Q: What does CCSD(T)-corrected RPA+rSE//r2SCAN+rVV10 give for Si(100)-(2×1) with one H on each dimer atom and adsorbed MoO2Cl2 (adsorbed without dissociation, 0.85/nm²) (remark: not checked against measurements; at best metastable, as a reacted form is lower in r2SCAN+rVV10)?
A: The E_ads (negative for stable adsorption) is -0.48 eV.

Q: What does RPBE-D3//r2SCAN+rVV10 give for RuCpEt(CO)2 adsorbed on amorphous SiO2 with 4.1 OH per nm² (adsorbed without dissociation, 0.69/nm²) (remark: the same calculation in r2SCAN+rVV10 missed its lab check; one small patch, and a learned potential made the glass; the surface is metastable, as it has a lower form)?
A: The E_ads (negative for stable adsorption) is -0.87 eV.

Q: What does ωB97M-V//r2SCAN+rVV10 give for HCl on hydroxylated wz-ZnO(10-10) (3.0 terminal OH, 3.0 bridging OH, 3.0 H2O per nm²) (adsorbed without dissociation, 0.75/nm²) (remark: not checked against measurements; at best metastable, as a reacted form is lower in r2SCAN+rVV10)?
A: The E_ads (negative for stable adsorption) is -0.37 eV.

Task: estimate the r2SCAN+rVV10//rev-vdW-DF2 result for the RuO3 adsorbate on Ru(10-11) (remark: the same calculation in rev-vdW-DF2 missed its lab check).
Answer: adsorption energy (negative values indicate binding) -6.41 eV and formation energy with Ru(s), H2O(g) and H2(g) as reference states 0.30 eV

Q: What does RPA+rSE@PBEsol//r2SCAN+rVV10 give for AlMe3 adsorbed on hydroxylated monoclinic HfO2(-111), with 2.3 terminal OH and 2.3 bridging OH per nm² (adsorbed without dissociation, 0.76/nm²) (remark: not checked against measurements; counts from the monomer, though the vapour can be largely dimers)?
A: The E_ads (negative for stable adsorption) is -1.99 eV.

Task: estimate the r2SCAN+rVV10 result for TiCl4 adsorbed on bare amorphous Al2O3 (coverage 0.90 per nm², intact) (remark: not checked against measurements; one small patch, and a learned potential made the glass; at best metastable, as a reacted form is lower in r2SCAN+rVV10).
Answer: E_ads (negative for stable adsorption) -2.50 eV

Q: What does rev-vdW-DF2 give for atomic Cl on CO-precovered Rh(211) (5.6 CO/nm²) (A = 1.07 nm²) (remark: this method missed its lab check on clean surfaces)?
A: The adsorption energy (negative values indicate binding) is -3.44 eV and the ΔΔE_ads vs. clean surface (positive = weaker binding) is 0.44 eV.

Task: estimate the RPBE-D3//r2SCAN+rVV10 result for NH3 adsorbed on Ge(111), with one H on each top Ge atom (coverage 0.80 per nm², intact) (remark: not checked against measurements).
Answer: E_ads (negative for stable adsorption) -0.12 eV

Task: estimate the vdW-DF2 result for SF4 adsorbed on Ir(111)-(2×2)-O with 0.25 ML O in fcc hollows (adsorbed without dissociation, 0.98/nm²) (remark: not checked against measurements; at best metastable, as a reacted form is lower in r2SCAN+rVV10).
Answer: E_ads (negative for stable adsorption) -0.33 eV

Q: What does rev-vdW-DF2 give for C2H6 adsorbate on NiSi2(111), Si-terminated (remark: this method missed its lab check)?
A: The adsorption energy (negative values indicate binding) is -0.21 eV and the formation energy ΔE_f with respect to gaseous CH4 and H2 is 0.51 eV.

Q: What does RPBE-D3//r2SCAN+rVV10 give for CHF3 adsorbed on chlorinated rutile TiO2(110), with 2.6 terminal Cl and 2.6 bridging Cl per nm² (coverage 0.87 per nm², intact) (remark: not checked against measurements; depends on the slab's thickness)?
A: The E_ads (negative for stable adsorption) is -0.29 eV.

Q: What does rev-vdW-DF2 give for the MoI3 adsorbate on Mo(321) (remark: this method missed its lab check; a bond is so stretched that an adsorbate may be little more than its pieces; some starts fell apart, so it may be short-lived)?
A: The adsorption energy (negative values indicate binding) is -8.31 eV and the formation energy with Mo(s), HI(g) and H2(g) as reference states is -7.42 eV.

Q: What does rev-vdW-DF2 give for the C2H2 adsorbate on the N/Ti-terminated TiN(100) facet (remark: this method missed its lab check)?
A: The adsorption energy (negative values indicate binding) is -0.70 eV and the formation energy ΔE_f with respect to gaseous CH4 and H2 is 3.81 eV.

Q: What does ωB97M-V//r2SCAN+rVV10 give for Pt(MeCp)Me3 adsorbed on bare monoclinic ZrO2(-111) (adsorbed without dissociation, 0.75/nm²) (remark: not checked against measurements)?
A: The E_ads (negative for stable adsorption) is -1.18 eV.

Task: estimate the rev-vdW-DF2//r2SCAN+rVV10 result for CO adsorbed on a free sheet of graphene (coverage 0.77 per nm², intact).
Answer: E_ads (negative for stable adsorption) -0.12 eV

Task: estimate the RPBE-D3//r2SCAN+rVV10 result for AlMe2Cl adsorbed on amorphous Si3N4 with 4.3 F and 4.3 NH per nm² (adsorbed without dissociation, 0.86/nm²) (remark: not checked against measurements; one small patch, and a learned potential made the glass; counts from the monomer, though the vapour can be largely dimers; the surface is metastable, as it has a lower form).
Answer: E_ads (negative for stable adsorption) -1.15 eV